Calculated properties

## triclinic cadmium hafnium tin oxide Cd₄Hf₃SnO₁₂ (No. 2)
r²SCAN results
median energy of optical excitations: 8.493 eV